Relaxed structures from a DFT study of the ligand transfer F* + Ga(NMe2)3 → NMe2* + GaF(NMe2)2, which hands NMe2 to a top Al atom (originally bonded to 2 O and 2 F) on amorphous Al2O3 with 7.2 F per nm²

They can include metastable forms and reference structures, such as a clean host or a free molecule. Learned potentials proposed many of the starting structures, and made any amorphous part.

A slab (Al36C6F8GaH24N3O53), relaxed in r2SCAN+rVV10 with the first 52 atoms held:
131
Lattice="10.3634 0 0 -0.0736 10.699 0 0 0 30" pbc="T T F"
H 0.559 4.656 6
H 9.607 0.713 6.199
H 5.632 10.403 6.731
O 0.467 5.129 6.829
O 9.748 10.666 6.761
H 9.216 6.821 7.071
O 5.081 10.394 7.52
H 5.85 3.325 7.611
H 1.074 0.032 7.696
O 8.667 6.339 7.703
O 9.895 2.857 7.856
O 7.309 9.059 7.923
O 7.394 1.112 8.008
O 5.21 2.731 8.013
O 2.407 3.369 8.13
Al 9.449 4.684 8.081
Al 1.776 5.05 8.104
O 2.843 6.349 8.106
Al 8.641 10.293 8.097
O 1.708 0.529 8.281
Al 1.059 2.227 8.485
Al 5.694 1.061 8.626
O 7.882 4.029 8.639
O 9.609 8.793 8.656
Al 8.473 2.212 8.85
Al 5.698 9.097 8.78
Al 8.071 7.672 8.858
O 3.776 9.044 9.201
Al 3.864 3.176 9.336
O 0.419 4.942 9.326
O 9.387 0.712 9.424
Al 3.141 7.388 9.432
O 4.031 1.361 9.509
O 6.329 7.542 9.528
Al 2.936 10.63 9.5
O 5.972 10.427 9.972
Al 6.879 4.149 10.114
O 0.801 2.328 10.245
O 5.134 4.168 10.174
Al 10.305 8.272 10.16
O 1.593 7.613 10.329
O 9.011 7.104 10.36
O 7.605 2.534 10.503
O 2.728 4.054 10.619
Al 0.226 0.58 10.739
O 4.096 6.629 10.674
Al 0.954 4.024 10.781
O 1.936 10.629 10.955
O 7.274 5.504 11.122
Al 5.875 6.843 11.183
O 9.971 9.604 11.252
Al 4.009 4.947 11.604
Al 8.882 5.868 11.694
Al 5.929 10.136 11.653
O 10.049 4.486 11.901
Al 8.096 1.868 12.076
Al 1.957 7.39 12.064
O 9.803 1.274 12.24
O 6.351 8.447 12.174
O 2.349 5.795 12.452
O 6.98 0.584 12.557
O 5.297 5.866 12.566
O 4.454 10.592 12.561
Al 2.627 10.467 12.68
O 0.288 7.618 12.817
Al 10.025 9.297 12.972
O 2.837 8.575 13.055
O 2.395 1.572 13.16
O 8.029 3.214 13.187
O 3.731 3.962 13.151
O 8.8 5.922 13.504
Al 0.676 1.337 13.571
O 0.96 10.295 13.574
Al 9.581 4.15 13.77
Al 6.954 8.548 13.88
Al 5.523 0.536 13.958
Al 2.495 4.948 14.039
O 8.617 9.243 14.012
O 5.495 2.285 14.081
Al 3.684 2.461 14.065
Al 5.291 5.869 14.276
Al 10.292 6.67 14.321
O 0.75 5.133 14.416
O 0.022 2.64 14.48
Al 6.978 3.113 14.634
O 6.582 7.074 14.722
Al 2.959 7.906 14.714
O 3.601 6.252 14.789
O 6.363 9.983 14.775
F 3.949 0.765 14.926
O 6.225 4.655 15.117
F 1.27 7.657 15.173
F 2.789 3.463 15.257
Al 8.034 10.529 15.381
O 7.725 1.646 15.49
O 8.615 4.132 15.462
Al 7.68 5.759 15.541
F 9.782 0.453 15.603
F 9.216 6.854 15.704
F 3.744 8.887 15.771
Al 9.318 2.438 15.906
F 8.056 9.446 16.727
H 5.473 7.294 16.95
H 5.246 5.565 17.31
N 7.265 6.231 17.398
F 9.829 2.5 17.475
C 5.803 6.467 17.577
H 1.341 6.957 17.569
H 0.036 5.784 17.731
H 5.64 9.309 17.981
H 7.016 4.23 18.072
H 8.671 4.833 18.213
C 0.524 6.623 18.227
Ga 8.196 7.84 18.16
H 1.022 9.25 18.245
C 7.624 5.109 18.313
N 9.971 7.698 18.514
H 5.593 6.72 18.618
H 6.379 10.619 18.908
C 0.289 8.889 18.982
C 6.039 9.571 18.962
H 0.993 6.239 19.145
H 9.945 9.701 19.164
H 7.421 5.381 19.354
N 7.096 8.671 19.37
H 5.207 9.539 19.679
H 0.831 8.701 19.921
C 7.633 9.022 20.67
H 8.007 10.058 20.713
H 8.456 8.358 20.94
H 6.858 8.928 21.443

A slab (Al36C6F8GaH24N3O53), relaxed in r2SCAN+rVV10 with the first 52 atoms held:
131
Lattice="10.3634 0 0 -0.0736 10.699 0 0 0 30" pbc="T T F"
H 0.559 4.656 6
H 9.607 0.713 6.199
H 5.632 10.403 6.731
O 0.467 5.129 6.829
O 9.748 10.666 6.761
H 9.216 6.821 7.071
O 5.081 10.394 7.52
H 5.85 3.325 7.611
H 1.074 0.032 7.696
O 8.667 6.339 7.703
O 9.895 2.857 7.856
O 7.309 9.059 7.923
O 7.394 1.112 8.008
O 5.21 2.731 8.013
O 2.407 3.369 8.13
Al 9.449 4.684 8.081
Al 1.776 5.05 8.104
O 2.843 6.349 8.106
Al 8.641 10.293 8.097
O 1.708 0.529 8.281
Al 1.059 2.227 8.485
Al 5.694 1.061 8.626
O 7.882 4.029 8.639
O 9.609 8.793 8.656
Al 8.473 2.212 8.85
Al 5.698 9.097 8.78
Al 8.071 7.672 8.858
O 3.776 9.044 9.201
Al 3.864 3.176 9.336
O 0.419 4.942 9.326
O 9.387 0.712 9.424
Al 3.141 7.388 9.432
O 4.031 1.361 9.509
O 6.329 7.542 9.528
Al 2.936 10.63 9.5
O 5.972 10.427 9.972
Al 6.879 4.149 10.114
O 0.801 2.328 10.245
O 5.134 4.168 10.174
Al 10.305 8.272 10.16
O 1.593 7.613 10.329
O 9.011 7.104 10.36
O 7.605 2.534 10.503
O 2.728 4.054 10.619
Al 0.226 0.58 10.739
O 4.096 6.629 10.674
Al 0.954 4.024 10.781
O 1.936 10.629 10.955
O 7.274 5.504 11.122
Al 5.875 6.843 11.183
O 9.971 9.604 11.252
Al 4.009 4.947 11.604
Al 8.881 5.869 11.695
Al 5.927 10.138 11.653
O 10.048 4.488 11.899
Al 8.097 1.869 12.075
Al 1.957 7.389 12.064
O 9.802 1.271 12.243
O 6.348 8.447 12.175
O 2.353 5.795 12.451
O 6.979 0.587 12.557
O 5.298 5.867 12.569
O 4.453 10.594 12.561
Al 2.625 10.465 12.681
O 0.289 7.616 12.82
Al 10.025 9.293 12.969
O 3.729 3.958 13.147
O 2.84 8.573 13.053
O 2.39 1.568 13.167
O 8.03 3.217 13.183
O 8.799 5.926 13.506
Al 0.671 1.329 13.581
O 0.962 10.286 13.571
Al 9.583 4.153 13.766
Al 6.947 8.546 13.88
Al 5.518 0.54 13.957
Al 2.496 4.946 14.037
O 8.611 9.241 14.002
O 5.494 2.288 14.084
Al 3.681 2.46 14.067
Al 5.295 5.87 14.279
Al 10.294 6.666 14.326
O 0.751 5.129 14.408
O 0.023 2.643 14.479
Al 6.979 3.119 14.629
O 6.574 7.083 14.739
Al 2.963 7.9 14.712
O 3.605 6.247 14.789
O 6.364 9.988 14.77
F 3.95 0.766 14.929
O 6.234 4.66 15.117
F 1.281 7.634 15.177
F 2.791 3.463 15.258
Al 8.034 10.542 15.347
O 7.732 1.653 15.485
O 8.62 4.139 15.46
F 9.787 0.437 15.556
Al 7.686 5.771 15.552
F 9.222 6.864 15.71
F 3.746 8.888 15.762
Al 9.318 2.458 15.904
F 8.066 9.455 16.703
H 5.307 6.879 17.018
H 0.147 9.104 17.028
N 7.292 6.233 17.412
F 9.83 2.454 17.471
H 5.444 5.182 17.52
C 5.83 6.191 17.682
H 5.236 8.889 17.796
H 1.413 8.306 17.966
C 0.417 8.765 18.028
H 7.558 4.219 18.057
Ga 8.028 7.978 18.141
H 9.014 5.23 18.168
C 7.932 5.218 18.297
H 5.843 10.448 18.349
N 9.82 7.805 18.537
H 5.628 6.495 18.711
C 5.618 9.417 18.669
H 0.514 9.659 18.666
N 6.774 8.754 19.245
H 7.69 5.417 19.347
H 4.805 9.48 19.405
H 0.773 6.753 19.797
C 10.205 7.335 19.853
H 7.603 10.555 20.052
H 9.442 6.685 20.287
C 7.315 9.533 20.347
H 0.021 8.157 20.566
H 8.193 9.047 20.775
H 6.566 9.626 21.145

A slab (Al36C6F8GaH24N3O53), relaxed in r2SCAN+rVV10 with the first 52 atoms held:
131
Lattice="10.3634 0 0 -0.0736 10.699 0 0 0 30" pbc="T T F"
H 0.559 4.656 6
H 9.607 0.713 6.199
H 5.632 10.403 6.731
O 0.467 5.129 6.829
O 9.748 10.666 6.761
H 9.216 6.821 7.071
O 5.081 10.394 7.52
H 5.85 3.325 7.611
H 1.074 0.032 7.696
O 8.667 6.339 7.703
O 9.895 2.857 7.856
O 7.309 9.059 7.923
O 7.394 1.112 8.008
O 5.21 2.731 8.013
O 2.407 3.369 8.13
Al 9.449 4.684 8.081
Al 1.776 5.05 8.104
O 2.843 6.349 8.106
Al 8.641 10.293 8.097
O 1.708 0.529 8.281
Al 1.059 2.227 8.485
Al 5.694 1.061 8.626
O 7.882 4.029 8.639
O 9.609 8.793 8.656
Al 8.473 2.212 8.85
Al 5.698 9.097 8.78
Al 8.071 7.672 8.858
O 3.776 9.044 9.201
Al 3.864 3.176 9.336
O 0.419 4.942 9.326
O 9.387 0.712 9.424
Al 3.141 7.388 9.432
O 4.031 1.361 9.509
O 6.329 7.542 9.528
Al 2.936 10.63 9.5
O 5.972 10.427 9.972
Al 6.879 4.149 10.114
O 0.801 2.328 10.245
O 5.134 4.168 10.174
Al 10.305 8.272 10.16
O 1.593 7.613 10.329
O 9.011 7.104 10.36
O 7.605 2.534 10.503
O 2.728 4.054 10.619
Al 0.226 0.58 10.739
O 4.096 6.629 10.674
Al 0.954 4.024 10.781
O 1.936 10.629 10.955
O 7.274 5.504 11.122
Al 5.875 6.843 11.183
O 9.971 9.604 11.252
Al 4.009 4.947 11.604
Al 8.881 5.868 11.696
Al 5.928 10.137 11.652
O 10.048 4.486 11.9
Al 8.096 1.868 12.074
Al 1.956 7.391 12.065
O 9.802 1.273 12.24
O 6.349 8.448 12.174
O 2.352 5.798 12.453
O 6.979 0.586 12.556
O 5.298 5.868 12.569
O 4.453 10.593 12.558
Al 2.626 10.465 12.681
O 0.289 7.618 12.824
Al 10.024 9.296 12.971
O 3.728 3.96 13.146
O 2.837 8.575 13.055
O 2.395 1.57 13.161
O 8.031 3.216 13.183
O 8.801 5.925 13.507
Al 0.677 1.336 13.57
O 0.958 10.293 13.576
Al 9.582 4.149 13.771
Al 6.948 8.547 13.88
Al 5.52 0.543 13.952
Al 2.497 4.948 14.038
O 8.61 9.248 14.005
O 5.495 2.291 14.078
Al 3.683 2.462 14.064
Al 5.297 5.873 14.279
Al 10.297 6.663 14.327
O 0.751 5.123 14.409
O 0.019 2.633 14.483
Al 6.979 3.12 14.629
O 6.576 7.084 14.738
Al 2.964 7.901 14.713
O 3.606 6.248 14.79
O 6.358 9.988 14.77
F 3.952 0.77 14.925
O 6.234 4.661 15.116
F 1.284 7.63 15.179
F 2.792 3.463 15.256
Al 8.027 10.54 15.353
O 7.725 1.649 15.484
O 8.618 4.133 15.459
F 9.771 0.433 15.602
Al 7.688 5.77 15.553
F 9.228 6.862 15.71
F 3.743 8.895 15.76
Al 9.315 2.446 15.91
F 8.033 9.414 16.689
H 0.141 9.077 16.983
H 5.329 6.951 17.076
N 7.304 6.24 17.405
F 9.827 2.468 17.477
H 5.434 5.222 17.488
H 5.571 9.491 17.516
C 5.847 6.213 17.69
C 0.351 8.859 18.029
H 7.576 4.237 18.097
Ga 8.013 8.018 18.142
H 1.385 8.494 18.088
H 9.035 5.251 18.153
C 7.956 5.243 18.3
N 9.81 7.843 18.544
C 5.5 9.363 18.598
H 0.308 9.811 18.583
H 5.661 6.464 18.737
H 4.642 8.698 18.792
H 5.248 10.34 19.033
N 6.738 8.867 19.156
H 7.737 5.468 19.35
C 10.15 7.515 19.918
H 0.811 7.121 19.964
H 9.49 6.741 20.317
H 10.108 8.381 20.601
C 6.66 8.669 20.585
H 5.889 7.934 20.876
H 7.616 8.328 20.987
H 6.407 9.61 21.094

A slab (Al36C2F7H12NO53), relaxed in r2SCAN+rVV10 with the first 52 atoms held:
111
Lattice="10.3634 0 0 -0.0736 10.699 0 0 0 30" pbc="T T F"
H 0.559 4.656 6
H 9.607 0.713 6.199
H 5.632 10.403 6.731
O 0.467 5.129 6.829
O 9.748 10.666 6.761
H 9.216 6.821 7.071
O 5.081 10.394 7.52
H 5.85 3.325 7.611
H 1.074 0.032 7.696
O 8.667 6.339 7.703
O 9.895 2.857 7.856
O 7.309 9.059 7.923
O 7.394 1.112 8.008
O 5.21 2.731 8.013
O 2.407 3.369 8.13
Al 9.449 4.684 8.081
Al 1.776 5.05 8.104
O 2.843 6.349 8.106
Al 8.641 10.293 8.097
O 1.708 0.529 8.281
Al 1.059 2.227 8.485
Al 5.694 1.061 8.626
O 7.882 4.029 8.639
O 9.609 8.793 8.656
Al 8.473 2.212 8.85
Al 5.698 9.097 8.78
Al 8.071 7.672 8.858
O 3.776 9.044 9.201
Al 3.864 3.176 9.336
O 0.419 4.942 9.326
O 9.387 0.712 9.424
Al 3.141 7.388 9.432
O 4.031 1.361 9.509
O 6.329 7.542 9.528
Al 2.936 10.63 9.5
O 5.972 10.427 9.972
Al 6.879 4.149 10.114
O 0.801 2.328 10.245
O 5.134 4.168 10.174
Al 10.305 8.272 10.16
O 1.593 7.613 10.329
O 9.011 7.104 10.36
O 7.605 2.534 10.503
O 2.728 4.054 10.619
Al 0.226 0.58 10.739
O 4.096 6.629 10.674
Al 0.954 4.024 10.781
O 1.936 10.629 10.955
O 7.274 5.504 11.122
Al 5.875 6.843 11.183
O 9.971 9.604 11.252
Al 4.009 4.947 11.604
Al 5.909 10.12 11.65
Al 8.889 5.892 11.679
O 10.036 4.497 11.904
Al 1.991 7.337 12.038
Al 8.093 1.86 12.081
O 9.793 1.275 12.247
O 6.339 8.452 12.2
O 2.368 5.738 12.418
O 6.952 0.589 12.539
O 5.287 5.868 12.578
O 4.432 10.58 12.57
O 0.323 7.493 12.701
Al 2.588 10.454 12.691
Al 10.049 9.173 12.928
O 2.829 8.538 13.046
O 8.03 3.186 13.234
O 3.714 3.947 13.184
O 2.307 1.516 13.273
O 8.698 5.895 13.501
O 0.948 10.199 13.548
Al 0.537 1.222 13.695
Al 9.628 4.155 13.745
Al 5.524 0.529 13.932
Al 7.027 8.542 13.905
O 8.771 8.583 13.916
Al 2.423 4.949 14.032
O 5.472 2.275 14.103
Al 3.625 2.438 14.095
Al 5.188 5.899 14.289
Al 10.138 6.827 14.321
O 0.673 5.25 14.386
O 0.009 2.664 14.536
Al 6.923 3.122 14.642
Al 2.864 7.921 14.722
O 3.506 6.262 14.799
O 6.487 7.103 14.753
O 6.519 10.059 14.761
F 9.514 0.314 14.993
F 3.985 0.731 14.952
O 6.227 4.702 15.065
Al 7.713 5.777 15.089
F 1.152 7.742 15.176
F 2.712 3.474 15.263
O 8.634 4.259 15.451
O 7.695 1.869 15.722
Al 7.928 0.083 15.754
F 9.06 6.766 15.795
F 3.676 8.905 15.755
Al 9.293 2.706 15.968
N 8.089 9.765 17.176
H 6.086 9.119 17.275
F 9.987 2.346 17.411
H 10.15 10.163 17.371
H 7.276 7.931 17.837
C 7.031 9.007 17.81
H 9.651 8.544 17.89
C 9.354 9.603 17.866
H 6.871 9.319 18.852
H 9.301 9.956 18.904

A slab (Al36C6F8GaH24N3O53), relaxed in r2SCAN+rVV10 with the first 52 atoms held:
131
Lattice="10.3634 0 0 -0.0736 10.699 0 0 0 30" pbc="T T F"
H 0.559 4.656 6
H 9.607 0.713 6.199
H 5.632 10.403 6.731
O 0.467 5.129 6.829
O 9.748 10.666 6.761
H 9.216 6.821 7.071
O 5.081 10.394 7.52
H 5.85 3.325 7.611
H 1.074 0.032 7.696
O 8.667 6.339 7.703
O 9.895 2.857 7.856
O 7.309 9.059 7.923
O 7.394 1.112 8.008
O 5.21 2.731 8.013
O 2.407 3.369 8.13
Al 9.449 4.684 8.081
Al 1.776 5.05 8.104
O 2.843 6.349 8.106
Al 8.641 10.293 8.097
O 1.708 0.529 8.281
Al 1.059 2.227 8.485
Al 5.694 1.061 8.626
O 7.882 4.029 8.639
O 9.609 8.793 8.656
Al 8.473 2.212 8.85
Al 5.698 9.097 8.78
Al 8.071 7.672 8.858
O 3.776 9.044 9.201
Al 3.864 3.176 9.336
O 0.419 4.942 9.326
O 9.387 0.712 9.424
Al 3.141 7.388 9.432
O 4.031 1.361 9.509
O 6.329 7.542 9.528
Al 2.936 10.63 9.5
O 5.972 10.427 9.972
Al 6.879 4.149 10.114
O 0.801 2.328 10.245
O 5.134 4.168 10.174
Al 10.305 8.272 10.16
O 1.593 7.613 10.329
O 9.011 7.104 10.36
O 7.605 2.534 10.503
O 2.728 4.054 10.619
Al 0.226 0.58 10.739
O 4.096 6.629 10.674
Al 0.954 4.024 10.781
O 1.936 10.629 10.955
O 7.274 5.504 11.122
Al 5.875 6.843 11.183
O 9.971 9.604 11.252
Al 4.009 4.947 11.604
Al 5.941 10.035 11.619
Al 8.88 5.912 11.682
O 10.019 4.524 11.884
Al 1.946 7.308 12.029
Al 8.167 1.857 12.06
O 6.389 8.419 12.225
O 9.843 1.248 12.284
O 2.349 5.71 12.41
O 7.034 0.527 12.474
O 5.278 5.874 12.564
O 4.494 10.552 12.592
O 0.283 7.503 12.68
Al 2.619 10.436 12.696
Al 10.046 9.198 12.925
O 2.818 8.533 12.957
O 7.968 3.147 13.202
O 3.755 4.009 13.341
O 2.488 1.421 13.5
O 8.642 5.913 13.495
O 0.965 10.195 13.516
Al 5.748 0.55 13.735
Al 9.61 4.224 13.728
Al 0.647 1.231 13.804
Al 7.039 8.516 13.976
O 8.8 8.589 13.971
Al 2.354 5.027 14.076
O 5.44 2.141 14.273
O 0.125 2.825 14.341
Al 5.13 5.856 14.272
Al 10.042 6.92 14.337
Al 3.618 2.543 14.373
O 0.612 5.385 14.392
Al 6.972 3.096 14.695
Al 2.8 8.008 14.656
O 3.474 6.376 14.796
O 6.455 7.069 14.781
O 6.392 10.024 14.797
O 6.184 4.658 15.019
Al 7.674 5.701 15.091
F 1.106 7.844 15.156
F 2.547 3.702 15.333
F 10.171 0.776 15.377
O 8.577 4.125 15.376
F 3.519 9.247 15.481
O 7.741 1.744 15.669
Al 9.445 2.471 15.805
F 8.98 6.708 15.821
F 3.667 1.503 15.877
Al 7.229 0.144 16.228
F 8.299 9.802 16.816
H 4.744 9.37 17.124
F 9.927 2.606 17.386
H 4.051 5.317 17.378
H 2.425 10.287 17.381
N 5.986 0.366 17.66
Ga 4.472 1.695 17.674
H 7.119 3.4 17.696
N 5.004 3.462 17.694
H 6.408 5.011 17.659
H 2.961 3.99 17.793
H 1.203 0.655 17.934
C 3.945 4.413 17.998
C 5.342 9.715 17.962
C 6.29 3.997 18.076
H 6.159 9.011 18.145
C 2.125 0.142 18.243
N 3.126 1.067 18.74
H 7.389 1.648 18.658
H 4.708 9.775 18.849
C 6.808 0.75 18.855
H 3.963 4.738 19.05
H 1.778 10.111 19.02
H 7.424 10.638 19.098
H 6.416 4.1 19.167
H 1.732 2.45 19.564
H 6.158 0.923 19.718
C 2.629 1.873 19.836
H 3.392 2.575 20.18
H 2.36 1.236 20.691

A slab (Al36C6F8GaH24N3O53), relaxed in r2SCAN+rVV10 with the first 52 atoms held:
131
Lattice="10.3634 0 0 -0.0736 10.699 0 0 0 30" pbc="T T F"
H 0.559 4.656 6
H 9.607 0.713 6.199
H 5.632 10.403 6.731
O 0.467 5.129 6.829
O 9.748 10.666 6.761
H 9.216 6.821 7.071
O 5.081 10.394 7.52
H 5.85 3.325 7.611
H 1.074 0.032 7.696
O 8.667 6.339 7.703
O 9.895 2.857 7.856
O 7.309 9.059 7.923
O 7.394 1.112 8.008
O 5.21 2.731 8.013
O 2.407 3.369 8.13
Al 9.449 4.684 8.081
Al 1.776 5.05 8.104
O 2.843 6.349 8.106
Al 8.641 10.293 8.097
O 1.708 0.529 8.281
Al 1.059 2.227 8.485
Al 5.694 1.061 8.626
O 7.882 4.029 8.639
O 9.609 8.793 8.656
Al 8.473 2.212 8.85
Al 5.698 9.097 8.78
Al 8.071 7.672 8.858
O 3.776 9.044 9.201
Al 3.864 3.176 9.336
O 0.419 4.942 9.326
O 9.387 0.712 9.424
Al 3.141 7.388 9.432
O 4.031 1.361 9.509
O 6.329 7.542 9.528
Al 2.936 10.63 9.5
O 5.972 10.427 9.972
Al 6.879 4.149 10.114
O 0.801 2.328 10.245
O 5.134 4.168 10.174
Al 10.305 8.272 10.16
O 1.593 7.613 10.329
O 9.011 7.104 10.36
O 7.605 2.534 10.503
O 2.728 4.054 10.619
Al 0.226 0.58 10.739
O 4.096 6.629 10.674
Al 0.954 4.024 10.781
O 1.936 10.629 10.955
O 7.274 5.504 11.122
Al 5.875 6.843 11.183
O 9.971 9.604 11.252
Al 4.009 4.947 11.604
Al 5.942 10.036 11.618
Al 8.88 5.912 11.681
O 10.02 4.524 11.884
Al 1.947 7.309 12.029
Al 8.168 1.857 12.06
O 6.39 8.419 12.225
O 9.844 1.248 12.285
O 2.35 5.711 12.41
O 7.035 0.527 12.474
O 5.278 5.873 12.565
O 4.494 10.553 12.592
O 0.284 7.504 12.681
Al 2.62 10.436 12.697
Al 10.046 9.198 12.925
O 2.819 8.534 12.958
O 7.969 3.148 13.201
O 3.754 4.007 13.34
O 2.489 1.42 13.504
O 8.643 5.914 13.494
O 0.965 10.195 13.516
Al 5.749 0.551 13.735
Al 9.61 4.224 13.727
Al 0.649 1.23 13.806
Al 7.039 8.517 13.976
O 8.8 8.59 13.971
Al 2.356 5.027 14.076
O 5.441 2.142 14.274
O 0.126 2.825 14.341
Al 5.131 5.859 14.272
Al 10.043 6.92 14.337
Al 3.62 2.544 14.375
O 0.613 5.384 14.391
Al 6.974 3.097 14.695
Al 2.8 8.009 14.656
O 3.475 6.378 14.796
O 6.457 7.07 14.781
O 6.392 10.025 14.797
O 6.185 4.659 15.016
Al 7.675 5.701 15.091
F 1.106 7.843 15.156
F 2.549 3.704 15.336
F 10.177 0.777 15.382
O 8.577 4.125 15.375
F 3.512 9.251 15.484
O 7.745 1.743 15.667
Al 9.447 2.472 15.806
F 8.981 6.709 15.821
F 3.672 1.508 15.883
Al 7.233 0.144 16.225
F 8.303 9.8 16.811
H 4.744 9.379 17.117
F 9.924 2.611 17.389
H 4.072 5.324 17.368
H 2.39 10.331 17.386
H 6.432 5.012 17.644
N 5.992 0.367 17.659
Ga 4.486 1.702 17.674
H 7.136 3.399 17.704
N 5.022 3.469 17.691
H 2.98 4 17.787
H 1.198 0.717 17.972
C 3.964 4.422 17.991
C 5.342 9.718 17.956
C 6.308 4.003 18.072
H 6.156 9.011 18.139
C 2.115 0.184 18.26
N 3.14 1.088 18.749
H 7.385 1.652 18.668
H 4.707 9.779 18.843
C 6.816 0.743 18.855
H 3.983 4.749 19.042
H 1.767 10.151 19.035
H 7.445 10.637 19.082
H 6.429 4.119 19.162
H 1.773 2.477 19.605
H 6.168 0.896 19.724
C 2.673 1.895 19.857
H 3.447 2.594 20.182
H 2.42 1.261 20.719

A slab (Al36C6F8GaH24N3O53), relaxed in r2SCAN+rVV10 with the first 52 atoms held:
131
Lattice="10.3634 0 0 -0.0736 10.699 0 0 0 30" pbc="T T F"
H 0.559 4.656 6
H 9.607 0.713 6.199
H 5.632 10.403 6.731
O 0.467 5.129 6.829
O 9.748 10.666 6.761
H 9.216 6.821 7.071
O 5.081 10.394 7.52
H 5.85 3.325 7.611
H 1.074 0.032 7.696
O 8.667 6.339 7.703
O 9.895 2.857 7.856
O 7.309 9.059 7.923
O 7.394 1.112 8.008
O 5.21 2.731 8.013
O 2.407 3.369 8.13
Al 9.449 4.684 8.081
Al 1.776 5.05 8.104
O 2.843 6.349 8.106
Al 8.641 10.293 8.097
O 1.708 0.529 8.281
Al 1.059 2.227 8.485
Al 5.694 1.061 8.626
O 7.882 4.029 8.639
O 9.609 8.793 8.656
Al 8.473 2.212 8.85
Al 5.698 9.097 8.78
Al 8.071 7.672 8.858
O 3.776 9.044 9.201
Al 3.864 3.176 9.336
O 0.419 4.942 9.326
O 9.387 0.712 9.424
Al 3.141 7.388 9.432
O 4.031 1.361 9.509
O 6.329 7.542 9.528
Al 2.936 10.63 9.5
O 5.972 10.427 9.972
Al 6.879 4.149 10.114
O 0.801 2.328 10.245
O 5.134 4.168 10.174
Al 10.305 8.272 10.16
O 1.593 7.613 10.329
O 9.011 7.104 10.36
O 7.605 2.534 10.503
O 2.728 4.054 10.619
Al 0.226 0.58 10.739
O 4.096 6.629 10.674
Al 0.954 4.024 10.781
O 1.936 10.629 10.955
O 7.274 5.504 11.122
Al 5.875 6.843 11.183
O 9.971 9.604 11.252
Al 4.009 4.947 11.604
Al 5.942 10.035 11.618
Al 8.88 5.912 11.682
O 10.019 4.523 11.884
Al 1.946 7.307 12.029
Al 8.168 1.857 12.06
O 6.39 8.418 12.224
O 9.844 1.248 12.285
O 2.349 5.709 12.41
O 7.035 0.526 12.474
O 5.278 5.873 12.564
O 4.495 10.552 12.591
O 0.283 7.502 12.68
Al 2.621 10.435 12.697
Al 10.047 9.197 12.925
O 2.818 8.533 12.957
O 7.968 3.146 13.203
O 3.757 4.01 13.347
O 2.491 1.42 13.507
O 8.641 5.912 13.495
O 0.965 10.195 13.515
Al 5.749 0.549 13.735
Al 9.609 4.223 13.727
Al 0.65 1.231 13.806
Al 7.039 8.513 13.975
O 8.8 8.587 13.97
Al 2.353 5.028 14.078
O 5.441 2.139 14.275
O 0.127 2.825 14.341
Al 5.127 5.853 14.271
Al 10.04 6.92 14.337
Al 3.621 2.544 14.38
O 0.611 5.385 14.392
Al 6.973 3.094 14.698
Al 2.798 8.009 14.656
O 3.473 6.379 14.797
O 6.454 7.067 14.781
O 6.393 10.021 14.795
O 6.183 4.657 15.018
Al 7.673 5.699 15.091
F 1.104 7.844 15.156
F 2.546 3.706 15.337
F 10.179 0.777 15.382
O 8.577 4.123 15.376
F 3.509 9.254 15.481
O 7.747 1.738 15.666
Al 9.448 2.471 15.806
F 8.979 6.707 15.821
F 3.675 1.519 15.894
Al 7.24 0.137 16.223
F 8.311 9.79 16.803
H 4.743 9.374 17.109
H 4.145 5.318 17.339
F 9.924 2.608 17.389
H 2.445 10.299 17.425
N 6.003 0.351 17.661
Ga 4.508 1.697 17.682
H 7.182 3.363 17.722
N 5.068 3.455 17.694
H 6.495 4.983 17.651
H 3.032 4.014 17.767
H 1.24 0.703 17.949
C 5.347 9.703 17.949
C 4.021 4.426 17.973
C 6.357 3.977 18.083
H 6.157 8.989 18.122
C 2.149 0.176 18.275
H 7.41 1.615 18.678
N 3.167 1.088 18.766
H 4.717 9.76 18.839
C 6.827 0.714 18.86
H 4.036 4.769 19.019
H 1.78 10.166 19.062
H 7.443 10.598 19.088
H 6.471 4.097 19.173
H 1.795 2.517 19.554
H 6.178 0.874 19.726
C 2.675 1.922 19.844
H 3.451 2.609 20.189
H 2.38 1.303 20.703
